Calculated properties

MnBiSe2Br, (001) film, about 13 Å thick, with Sb for the outermost Bi by DFT-PBEsol → net magnetization 0.99 Bohr magnetons per atom
bcc Nb by DFT (LDA) → mean density of states in a window of roughly ±0.4 eV centred on E<sub>F</sub> 1.390 states/eV per atom
YPdNiIn(110) (F-43m, no. 216), slab thickness = 4.6 Å by PBEsol+DMFT → highest long-lived on-site d-electron moment in the paramagnetic (PM) phase 0.051 μB, largest instantaneous d-shell magnetic moment 0.976 μB, QP mass enhancement 1.115
Hf<sub>2</sub>Zr<sub>5</sub>C<sub>3</sub>N<sub>4</sub> (Cm, no. 8), neutral nitrogen vacancy defect (Vac<sub>N</sub>) (site 4 of 4), 42-atom simulation cell by hybrid DFT (HSE06) → mean density of states in a window of roughly ±0.4 eV centred on E<sub>F</sub> 0.185 states/eV per atom
GdRuSi(100) (P4/nmm, no. 129), slab thickness = 10.4 Å by DFT (r2SCAN) → net magnetization 2.54 Bohr magnetons per atom
UPt2Sn (P63/mmc) by DFT (LDA) (remark: doubtful: it includes the strain energy of another functional's geometry) → ΔH<sub>f</sub> -0.42 eV/atom
SbSeO (C2, no. 5), isolated sheet, layer count 3 by rVV10 → electron effective mass m* 0.47 m0
KSnH (Ama2, no. 40) by hybrid DFT (HSE06) → mean atomic volume 28.2 A^3/atom